{"formula": "Ca2CoNiN2", "sg": "Pmmm", "xc": "DFT-PBEsol", "remark": "doubtful: the cells may be in different spin or electronic states, so their differences needn't come from the stated change", "DOS near E_F (about ±0.4 eV) [states/eV per atom]": 0.601}
{"formula": "Ti4ZnInN2", "sg": "P-6m2", "case": "neutral point defect Ti(In), 32-atom cell, chemical potentials of the pure elements", "xc": "SevenNet-0 (machine-learned potential)", "formation enthalpy [eV]": 0.4}
{"formula": "Ca2RhAl3(10-10) slab", "sg": "P63/mmc", "case": "14.4-Å-thick slab", "xc": "hybrid DFT (HSE06)", "work function Φ [eV]": 2.9}
{"formula": "SrAg2Te2(11-20) slab", "sg": "P-3m1", "case": "13.9-Å-thick slab", "xc": "SevenNet-l3i5 (machine-learned potential)", "surface energy σ [J m⁻²]": 0.3}
{"formula": "SrO4Cl2", "case": "neutral point defect V(Sr) in a sheet, 28-atom cell, chemical potentials of the pure elements", "xc": "MACE-MPA-0 (machine-learned potential)", "formation enthalpy [eV]": 7.0}
{"formula": "Ti4NbGa3(101) slab", "sg": "I4/mcm", "case": "11.2-Å-thick slab", "xc": "DFT (r2SCAN)", "net magnetization [Bohr magnetons per atom]": 0.4}
{"formula": "L12 TiPt3", "case": "point defect Lu(Ti), on 1 of 8 sublattice sites", "xc": "hybrid DFT (HSE06)", "substitutional energy [eV]": -1.1}
{"formula": "VTaO4(001) slab", "sg": "P21/c", "case": "5.0-Å-thick slab", "xc": "hybrid DFT (HSE06)", "ionisation energy [eV]": 6.2}
{"formula": "HfTiN", "sg": "P3m1", "case": "point defect C(N), on 1 of 9 sublattice sites", "xc": "DFT (r2SCAN)", "length of lattice vector a [Å]": 3.130, "c-axis length [Å]": 4.979, "⟨d⟩ from the doped site to its 6 NNs [Å]": 2.196, "relative variation of the volume per atom [%]": 0.625}
{"formula": "rutile vanadium(IV) oxide(100) slab", "sg": "P42/mnm", "case": "11.3-Å-thick slab", "xc": "DFT-PBEsol", "work function Φ [eV]": 5.7, "experiment": "VO2 (P21/c): work function 4.81 eV"}
{"formula": "Ti2TaNbC3(11-20) slab", "sg": "R3m", "case": "7.7-Å-thick slab", "xc": "DFT (r2SCAN)", "work function Φ [eV]": 3.4}
{"formula": "MgScAlO4", "sg": "Imma", "case": "neutral point defect V(Sc), 28-atom cell, chemical potentials of the pure elements", "xc": "DFT-PBEsol", "formation enthalpy [eV]": 13.0}
{"formula": "Ga2GeO5", "sg": "Pnnm", "case": "point defect Cr(Ge), on 1 of 4 sublattice sites", "xc": "DFT (r2SCAN)", "remark": "doubtful", "substitutional energy [eV]": -0.4}
{"formula": "Hg4ZnCd5S6Te4", "sg": "Cm", "xc": "SevenNet-0 (machine-learned potential)", "average volume per atom [A^3/atom]": 30}
{"formula": "Nb3CN2", "sg": "P-62m", "xc": "DFT (r2SCAN)", "average volume per atom [A^3/atom]": 11}
{"formula": "TiNb3C2As2(11-20) slab", "sg": "P3m1", "case": "8.2-Å-thick slab", "xc": "r2SCAN+rVV10", "remark": "doubtful: it includes the strain energy of another functional's geometry", "surface energy σ [J m⁻²]": 2.7}
{"formula": "Mg2CdZn2O5", "sg": "I-4m2", "case": "point defect Sb(Cd), on 1 of 5 sublattice sites", "xc": "DFT (r2SCAN)", "length of lattice vector a [Å]": 3.300, "c-axis length [Å]": 23.33, "⟨d⟩ from the doped site to its 4 NNs [Å]": 2.129, "relative variation of the volume per atom [%]": 0.746}
{"formula": "ZrTaIr6", "sg": "P4/mmm", "case": "neutral Zr-on-Ta antisite, 32-atom cell, from the pure elements", "xc": "r2SCAN+SOC", "formation enthalpy [eV]": -0.1}
{"formula": "Cd5STe2Se2", "sg": "C2/m", "xc": "DFT (r2SCAN)", "average volume per atom [A^3/atom]": 25}
{"formula": "Pd5Cu2Sb", "sg": "Fmmm", "case": "neutral point defect V(Pd) (site 1 of 3), 32-atom cell, chemical potentials of the pure elements", "xc": "SevenNet-l3i5 (machine-learned potential)", "formation enthalpy [eV]": 1.2}
{"formula": "rock-salt zirconium monocarbide", "sg": "Fm-3m", "case": "point defect Ge(C), on 1 of 16 sublattice sites", "xc": "DFT (r2SCAN)", "length of lattice vector a [Å]": 4.762, "⟨d⟩ from the doped site to its 6 NNs [Å]": 2.524, "relative variation of the volume per atom [%]": 3.220}
{"formula": "LiTaO2", "sg": "P63/mmc", "xc": "DFT-PBEsol", "reciprocal of the direction-averaged inverse hole effective mass [m_e]": 0.649, "G_Hill [GPa]": 115.4, "Young's modulus (Voigt–Reuss–Hill average) [GPa]": 283.2, "C11 [GPa]": 478.8, "C12 [GPa]": 119.3}
{"formula": "Rh2ZnGe(110) slab", "sg": "P4/mmm", "case": "8.5-Å-thick slab", "xc": "hybrid DFT (HSE06)", "remark": "doubtful", "DOS near E_F (about ±0.2 eV) [states/eV per atom]": 0.311}
{"formula": "LaNiGe2(001) slab", "sg": "Cmcm", "case": "4.2-Å-thick slab", "xc": "r2SCAN+rVV10", "computed band gap [eV]": 0.0}
{"formula": "NbW", "sg": "P4/nmm", "xc": "DFT (r2SCAN)", "average volume per atom [A^3/atom]": 17}
{"formula": "calcium nitride fluoride(001) slab", "sg": "Fd-3m", "case": "12.3-Å-thick slab", "xc": "DFT-PBEsol", "ionisation energy [eV]": 3.0}
{"formula": "Pt2NiAgAl6", "sg": "P3m1", "xc": "hybrid DFT (HSE06)", "remark": "doubtful: it includes the strain energy of another functional's geometry", "E_f [eV atom⁻¹]": -0.7}
{"formula": "MgAuBiTe3", "sg": "P21/m", "case": "point defect Cd(Mg), on 1 of 4 sublattice sites", "xc": "MS0", "remark": "doubtful: it includes the strain energy of another functional's geometry", "substitutional energy [eV]": 1.0}
{"formula": "Ge3P4", "sg": "P-43m", "case": "point defect B(Ge), on 1 of 24 sublattice sites", "xc": "N12", "remark": "doubtful: it includes the strain energy of another functional's geometry", "substitutional energy [eV]": 0.8}
{"formula": "VPdAu(100) slab", "sg": "I4mm", "case": "11.0-Å-thick slab", "xc": "hybrid DFT (HSE06)", "work function Φ [eV]": 4.4}
{"formula": "Ca2AsH", "sg": "Cmcm", "case": "neutral point defect V(Ca) (8-fold site), 32 atoms/cell", "xc": "DD-r2SCANH", "computed largest gap near E_F [eV]": 2.004, "computed energy of the lowest unoccupied state relative to the highest occupied state [eV]": 0.000}
{"formula": "WMoS2Se2", "sg": "Pmc21", "case": "2D slab, 2L", "xc": "HSE12", "ionisation energy [eV]": 5.8}